First-principles data

Formula & Space group & System & Method & Remark & Result \\
\hline
interstitial H inside the layer in free-standing monolayer InSe & - & - & HSE & such values missed their lab check & (-/+) charge transition level above the VBM 1.60 eV; (-/+) charge transition level below the CBM 0.67 eV; ε(+1/-1) vs. vacuum -4.84 eV \\
diamond cubic Si & Fd-3m & Ge on Si's site next to a vacancy of Si, net spin 0 μB at charge 0 and 1 μB at charge -1, in a metastable form at charge -1 & HISS & the spin is unsure; a lower electronic state was found; from an extrapolated curve; such barriers missed their lab check, and real ones can be far lower & classical activation energy for electron capture at charge 0, from the CC diagram 0.09 eV \\
beta-Si3N4 & P63/m & Rh on Si's site, in its lowest form at each charge & DD-r²SCAN & not checked against measurements & (0/+) charge transition level above the VBM 1.53 eV; pressure dependence of the (+1/0) level above EV, d(ET − EV)/dP 4 meV/GPa; pressure coefficient of the (+1/0) transition level relative to the conduction band, as depth below the CBM 11 meV/GPa \\
zirconium-doped HfO2, monoclinic P21/c polymorph, 25% cation-site doping & - & relaxed lattice parameters and positions (zero stress), one Hf24Zr8O64 SQS, no configurational averaging & r²SCAN+rVV10 & - & mean static relative permittivity at constant strain 17.9; smallest principal component of the clamped static dielectric tensor 14.6; intermediate principal low-frequency dielectric constant at constant strain, ionic plus electronic 18.6; largest principal low-frequency dielectric constant, clamped (fixed strain) 20.4 \\
polar o-ZrO2 with 12.5% of the cations replaced by La and 3.12% of the O sites left vacant as compensation & - & (001) film, equibiaxial strain 0%, one SQS realization, cell contents Zr28La4O62 & r²SCAN+rVV10 & the polar phase is strongly distorted & average QTAIM atomic charge of La 2.15 e; average QTAIM atomic charge of Zr 2.68 e; average QTAIM atomic charge of O -1.35 e \\
monoclinic hafnium oxide & No. 14 & S substituting for O (SO), charge -1, spin 1/2, on the O site with 3 Hf at a mean 2.08 Å, about C1 symmetry, nucleus: Hf with 7 O at 2.05 to 2.24 Å, 3.49 Å from the atom with the most spin & PBEsol on HSE06 geometries & - & Voronoi spin population of the atom 0.018 electrons \\
In-Ga-Zn oxide (amorphous, 5:1:3 metal atomic ratio) & - & O vacancy (charge +1; the missing O was bonded to 2 In and 2 Zn; nearest metals Zn at 2.0 Å, Zn at 2.0 Å, In at 2.5 Å, In at 2.7 Å and Zn at 2.8 Å) & r²SCAN & not checked against measurements; a learned potential made the glass; it may ionize in a larger cell; this form is never the stable one in HSE06 & standard deviation of the complete electron paramagnetic resonance line shape from hyperfine coupling to indium, gallium and hydrogen nuclei 24.3 mT; rms width of the whole ESR spectrum from In, Ga and H hyperfine coupling with the dominant nucleus omitted 20.4 mT; spin PR (fraction of the ~170-atom supercell) 0.069 \\
CH3NH2* decomposition to CH3* + NH2* on an Si-terminated MnP-type RhSi(011) slab with axes labelled so that b < a < c & - & - & rev-vdW-DF2 & this method missed its lab check & activation energy from the adsorbed reactant 1.80 eV; apparent activation energy relative to the gas-phase reactant 0.35 eV \\
SiH3CH3_ads → SiH2CH3_ads + H_ads on silicon-terminated NbSi2(10-12) & - & - & r²SCAN+rVV10//rev-vdW-DF2 & not checked against measurements & ΔE of reaction with adsorbates at infinite separation -0.78 eV \\
the gas-phase dissociative ionization e⁻ + SbO → Sb⁺ + O + 2 e⁻ & - & - & ωB97M-V//ωB97X-D3(BJ) & not checked against measurements; an atom's spin-orbit lowering may be too small & thermodynamic threshold (T = 0 K) 12.68 eV \\
indium gallium zinc oxide (ZnInGaO4) & No. 160 & Bi substituting for Zn (BiZn) & r²SCAN with HSE06 band edges & - & no-phonon line energy for electron trapping by the defect in charge state +2 1.93 eV; reorganization energy for electron capture by the q = +2 defect 0.70 eV; mean phonon energy Eph for capture of an electron by the +2 charge state 65 meV; lower limit on the Huang–Rhys factor for electron capture by a center of charge +2 10.7; classical barrier for electron capture by multiphonon emission at a center of charge +2 0.54 eV; luminescence band width at 300 K for capture of an electron by the defect with charge +2 0.55 eV \\
[Fe(NH3)5(H2O)]²⁺(aq) + NH3(aq) ⇌ [Fe(NH3)6]²⁺(aq) + H2O & - & - & LC-ωPBE-D3(BJ)/SMD//B3LYP-D4 with no outer waters & the same calculation in ωB97M-V/SMD missed its lab check; the method's mean absolute error on like measurements is 8.8 log units & log stability constant (log₁₀ K) at 25 °C 2.0 \\
an adatom of Se on free-standing monolayer 1T-ZrSe2 & - & - & r²SCAN+rVV10 & - & favoured charge state q for EF in the middle of the gap 0.00 e \\
elementary step H2O(ads) + Cl(ads) → HCl(ads) + OH(ads) on CsCl-type RuSi(110) with Ru/Si termination & - & - & r²SCAN+rVV10//rev-vdW-DF2 & the same calculation in rev-vdW-DF2 missed its lab check & activation energy relative to the separately adsorbed reactants 0.70 eV \\
amorphous SiO2 with 4.1 OH per nm² & - & reaction C4H12NSi* + H2 → C4H13NSi + H* at a full inhibitor layer of bis(dimethylamino)dimethylsilane (bound by SiMe2(NMe2)2 + H* → SiC4H12N* + C2H7N; 2.1 per nm²), 1.45 nm² cell & HSE06-D3(BJ)//r²SCAN+rVV10 & r2SCAN+rVV10 missed its lab check on layers' densities and losses; one patch of a glass that a learned potential made; the slab has a lower form & surface reaction barrier starting from the adsorbed state 2.58 eV; apparent activation energy relative to the separated reactants 2.49 eV; ΔEr for forming the adsorbed products from the non-interacting reactants 0.93 eV; overall reaction energy, separated reactants to separated products 1.67 eV; ΔE_des (gaseous product) 0.75 eV \\
RuO3(ads) on O-precovered Ru(0001) with an O areal density of 9.8 × 10^14 cm⁻² & - & 1.02 nm² surface supercell & rev-vdW-DF2 & - & q_Bader(ads) -0.92 e; adsorption-induced work function change -0.12 eV; highest harmonic wavenumber of the adsorbate 726 cm-1 \\
N dangling bond (backed by two Si) near the interface of Si4O5N2 on Si(001) & - & 3.7 Å into the amorphous Si4O5N2 from interface 2, total charge 0, reaction: N-H → bare N + H on a nearby anion & RPBE + transition-state theory with a kT/h prefactor & one path at one site in one model; not checked against measurements & log10 kf (kf in s⁻¹, ZPE-corrected) at 125 °C -20.6; log10 kf (kf in s⁻¹, ZPE-corrected) at 400 °C -6.7; log10 of the ZPE-corrected reverse rate constant in s⁻¹ at 125 °C 10.6; log10 of the ZPE-corrected reverse rate constant in s⁻¹ at 400 °C 11.8 \\
one Ir atom on free-standing monolayer 1H-MoS2 with two S vacancies, one in each face and as close as they can be, at 4% biaxial tension & - & - & RPBE on r²SCAN+rVV10 geometries & the same calculation in r2SCAN+rVV10 missed its lab check & −ΔE_ads at the most stable site, relative to the free atom 5.60 eV; ETS − E_free atom for penetration through the sheet -5.08 eV; energy relative to an adatom on the pristine sheet at its deepest site -2.90 eV; ΔETS for passing through the sheet (ref. adatom on pristine sheet) -2.37 eV \\
wurtzite-type GaN with strontium substituted on 4.17% and titanium on 4.17% of the cation sites & - & 0 GPa, Ga44Sr2Ti2N48 quasirandom supercell, single configuration, one polar domain & HSE & the same calculation in r2SCAN+rVV10 missed its lab check & d33 3.2 pm/V; d31 -1.5 pm/V; d15 -3.2 pm/V; effective thin-film piezoelectric constant d33,f, clamped in plane, along c 2.31 pm/V \\
the gas-phase dissociative ionization e⁻ + Htriaz → (CH3)2CHNN⁺ (as loosely held pieces) + NHiPr + 2 e⁻ & - & parent molecule: 1,3-diisopropyltriazene & ωB97M-V//ωB97X-D3(BJ) & - & thermodynamic threshold (T = 0 K) 8.29 eV \\
gas-phase dissociation SnMeCl2 → SnCl2 + CH3 & - & - & r²SCAN-D4//ωB97X-D3(BJ) & not checked against measurements & bond dissociation energy at 0 K 0.91 eV \\
*Mo(C2H5)Cl3 + *H → *MoCl3 + *C2H6 on Mo(110) & - & - & rev-vdW-DF2 & further bonds break past the saddle & d(Mo–C) at the transition state for the bond being cleaved 2.30 Å; forming C-H bond distance at the TS 1.41 Å; magnitude of the TS imaginary frequency with the slab atoms held fixed 774 cm-1; net charge on the adsorbate at the saddle point (Bader partitioning) -1.32 e; ZPE correction to Ea,fwd 0.02 eV \\
wurtzite Al0.75Sc0.25N with 12.5% Zn on the cation sublattice compensated by V_N on 4.17% of N sites & - & fully relaxed, one Al30Sc12Zn6N46 SQS, uniform switching through the layered hexagonal (P6_3/mmc) structure & HSE06 on r²SCAN+rVV10 geometries & - & computed band gap Eg (at the transition state) 1.2 eV \\
amorphous Al2O3 with 7.2 OH per nm² & - & reaction C6H6N* + H2O → aniline + OH* at a full inhibitor layer of aniline (bound by aniline + OH* → C6H6N* + H2O; 4.5 per nm²), 1.11 nm² cell, gas at 10 Pa & transition-state theory on r²SCAN+rVV10 & this method missed its lab check on layers' densities and losses; a higher saddle may lie on the way; one patch of a glass that a learned potential made; the slab has a lower form & Arrhenius activation energy of the surface reaction starting from the adsorbed state at 250 °C 1.24 eV; log10 of the pre-exponential factor for the reaction from the adsorbed state in s⁻¹ at 250 °C 13.1; log10[k(250 °C)/s⁻¹] for the adsorbed precursor state reacting 1.1; log10 of the reverse rate constant in s⁻¹ at 250 °C 4.0; log10 of the reactive sticking coefficient at 250 °C -7.1 \\
In-Ga-Zn oxide (amorphous, 1:4:1 metal atomic ratio) & - & In atom (bonded to 5 O; to 6 O without the defect; 3.35 Å from the defect) at interstitial H (charge +1; as a hydroxyl; nearest metals Ga at 2.5 Å, Zn at 2.5 Å, In at 3.0 Å, Ga at 3.4 Å and In at 3.4 Å) & r²SCAN & such values missed their lab check, which had only other elements; a learned potential made the glass & ¹¹⁵In C_Q 341 MHz; quadrupole asymmetry parameter η 0.62 \\
the gas-phase reaction Mo(CO)5(py) → Mo(CO)5 + pyridine & - & py: pyridine & a collision-limit estimate on ωB97M-V//PBE0-D3(BJ) & not checked against measurements & common logarithm of an upper bound on the high-pressure-limit rate constant in s⁻¹ at 200 °C 4.2; common logarithm of an upper bound on the high-pressure-limit rate constant in s⁻¹ at 300 °C 6.8; common logarithm of an upper bound on the high-pressure-limit rate constant in s⁻¹ at 400 °C 8.6 \\
polar o-HfO2 with 6.25% of the cations replaced by In and 1.56% of the O sites left vacant as compensation & - & relaxed lattice parameters and positions (zero stress), one Hf30In2O63 SQS, no configurational averaging & LDA & not checked against measurements & mean high-frequency relative permittivity 5.12 \\
gas-phase ligand exchange Al(CH3CH(CH3)O)(CH3)2 + Si2H6 → AlH(CH3)2 + CH3CH(CH3)OSiH2SiH3 & - & - & ωB97M-V//ωB97X-D3(BJ) & not checked against measurements & 298 K reaction enthalpy 61.8 kJ mol⁻¹; reaction Gibbs energy ΔrG at 100 °C and 1 bar 60.7 kJ mol⁻¹; reaction Gibbs energy ΔrG at 200 °C and 1 bar 60.3 kJ mol⁻¹; reaction Gibbs energy ΔrG at 300 °C and 1 bar 59.8 kJ mol⁻¹; reaction Gibbs energy ΔrG at 400 °C and 1 bar 59.3 kJ mol⁻¹ \\
Sc2Pt3Si2 (scandium platinum silicide) & No. 55 & DFT-r2SCAN optimised structure, c0 < a0 < b0 & LAK & - & ballistic conductance per unit area across the (001) plane 0.175 ×10¹⁵ S/m²; ballistic conductance per unit area across the (100) plane 0.0795 ×10¹⁵ S/m²; ballistic conductance per unit area across the (010) plane 0.135 ×10¹⁵ S/m²; ballistic conductance per unit area across the (110) plane 0.106 ×10¹⁵ S/m²; ballistic conductance per unit area across the (101) plane 0.156 ×10¹⁵ S/m²; ballistic conductance per unit area across the (011) plane 0.173 ×10¹⁵ S/m² \\
gaseous TiCl(NH2)3 & - & name: triamidochlorotitanium & CCSD(T)//ωB97X-D3(BJ) & not checked against measurements & vertical ionization energy 9.70 eV; adiabatic ionization energy 8.69 eV; EA_vert -0.14 eV; EA (adiabatic) 0.74 eV; vertical electron detachment energy of the anion 1.33 eV \\
the reactant complex of the gas-phase reaction MoO2Br2 + SiF(OH)(OSiH3)2 → MoO2(OSiF(OSiH3)2)Br + HBr & - & singlet; second reactant: a molecular model of a silanol beside a fluoride; surface modeled: silica & ωB97X-D3(BJ) & - & r(H–Br) for the bond made in the reaction 2.75 Å; MBO(H–Br) for the bond formed during the reaction 0.00 \\
NH3/m-ZrO2(-111) adsorption system, fluorinated surface with 18.0 fluorine atoms/nm² & - & molecularly adsorbed at 0.75 per nm² & r²SCAN+rVV10 & the surface is metastable, as it has a lower form; a bond of the surface opens & minimum N-Zr distance between adsorbate N and surface Zr 2.39 Å; shortest hydrogen bond donated by the adsorbate's N-H group, H···F distance 1.92 Å; largest adsorption-induced change in N-H bond length 0.005 Å \\